First-principles data

Q: What does HSE06 hybrid DFT give for a Ga substitutional on Hf next to a H interstitial in Hf1 O4 Zr1 (#7) (polar orthorhombic phase, Hf and Zr in alternate (001) planes, charge +1, spin 1/2, about C1 symmetry, nucleus: Zr with 7 O at 2.04 to 2.28 Å, 2.14 Å from the atom with the most spin) (remark: a lower, rearranged state exists; the sign means little, as η is near 1)?
A: The quadrupole coupling eQVzz/h of ⁹¹Zr is 14.5 MHz and the field-gradient asymmetry η is 1.

Q: What does PBEsol on HSE06 geometries give for Ca on Zr's site next to a vacancy of O in monoclinic ZrO2 (P21/c) (charge +1, spin 1/2, on the O site with 3 Zr at a mean 2.09 Å, about C1 symmetry, nucleus: Zr with 7 O at 2.03 to 2.27 Å, 2.15 Å from the atom with the most spin) (remark: this charge is never the stable one)?
A: The quadrupole coupling eQVzz/h of ⁹¹Zr is -13.6 MHz and the net spin on the atom (in its Voronoi cell) is -0.012 electrons.